DFT results

## Sc4PN3 (Pm-3m)
DFT (r2SCAN) results
remark: doubtful: the cell and its end members may not have kept one structure
enthalpy of mixing ΔH_mix from the Fm3̄m end members ScN and ScP: 371.0 meV/atom